When a magnesium–fluorine defect pair (Mg<sub>Zn</sub>–F<sub>i</sub>) in GaInO<sub>4</sub>Zn [P2/m] (Ga and Zn ordered in rows, charge 0, spin 1/2, about C1 symmetry, nucleus: Mg with 1 F at 1.88 Å and 5 O at 1.96 to 2.18 Å, part of the defect, 2.18 Å from the atom with the most spin) is calculated with hybrid DFT (HSE06) (remark: a lower, rearranged state exists; the isotropic part lacks core polarization), the ²⁵Mg A-tensor eigenvalue closest to zero is 0.09 MHz, the ²⁵Mg A-tensor eigenvalue ranked second by absolute value is 1.30 MHz and the magnesium-25 hyperfine interaction along the principal axis of strongest coupling is 1.32 MHz. When N on O's site in MgO [Fm-3m] (charge +2, spin 1/2, about C2v symmetry, nucleus: Mg with 6 O at 2.04 to 2.29 Å, 3.06 Å from the atom with the most spin, mean of 2 alike) is calculated with hybrid DFT (HSE06) (remark: this charge is never the stable one; the isotropic part lacks core polarization), the ²⁵Mg A-tensor eigenvalue closest to zero is -1.21 MHz, the ²⁵Mg A-tensor eigenvalue ranked second by absolute value is -1.27 MHz and the magnesium-25 hyperfine interaction along the principal axis of strongest coupling is -2.20 MHz.